First-principles data

Measurements on Al2O3 (corundum, R-3c) find a formation enthalpy of -1675.7 kJ/mol, or -3.4735 eV/atom (single crystal, 298.15 K, combustion calorimetry). We ran rSCAN on Al2O3 (R-3) (remark: doubtful: it includes the strain energy of another functional's geometry) and found that its formation energy is -3.32 eV/atom.

We ran PET-OMat-S (machine-learned potential) on the molybdenum arsenide Mo5As4 (I4/m) and found that its formation energy is -0.25 eV/atom.

In experiments on SiC (P63mc), the formation enthalpy is -66.6 kJ/mol, or -0.345 eV/atom (4H). When 4H-carborundum (P63mc) is calculated with PBE+D3 (remark: doubtful: it includes the strain energy of another functional's geometry), the formation energy is -0.26 eV/atom.

We ran r2SCAN on Sn2Si3C5 (P3m1) (remark: doubtful: it includes the strain energy of another functional's geometry) and found that its formation energy is 0.25 eV/atom.

We ran PBEsol on the indium gallium aluminum arsenide In2Ga2AlAs5 (R3m) and found that its formation energy is -0.26 eV/atom.

We ran PET-OMAD-S (machine-learned potential) on the Cu-In compound CuIn4 (Ccce) and found that its formation energy is 0.02 eV/atom.

We ran MACE-MPA-0 (machine-learned potential) on the Ru-Cu-Al compound RuCuAl4 (I422) and found that its formation energy is -0.39 eV/atom.

We ran PBEsol on In2BrI (C2/m) and found that its formation energy is -0.66 eV/atom.